First-principles data

1. tetragonal Al$_3$NiMn$_2$ (P4/mmm, No. 123): DFT (PBEsol) crystal density 5.596 g/cm³, average nearest-neighbor distance 2.522 angstrom, lattice parameter a 2.759 angstrom, c lattice constant 9.727 angstrom, average nearest-neighbor distance at the 8-coordinate Ni site 2.480 angstrom
2. tetragonal ordered Sn$_{0.3}$Si$_{0.7}$ (I$\bar{4}$m2, No. 119): r2SCAN meta-GGA min. optical phonon freq. at Γ (imag. as negative) 38.49 cm-1
3. Rb2AuBr (R-3m), on the lattice of Rb2AuCl: DFT (PBEsol) min. optical phonon freq. at Γ (imag. as negative) 54.04 cm-1, mean electronic dielectric constant ε$_∞$ 3.347, directionally averaged long-wavelength refractive index 1.829, optical birefringence (extraordinary minus ordinary) -0.040
4. In4GaAsSb4 (Imm2), +2.4% biaxial strain in the (001) plane: PET-OMat-S (machine-learned potential) (remark: without LO-TO splitting) maximum zone-center phonon frequency (no LO-TO splitting) 187 cm-1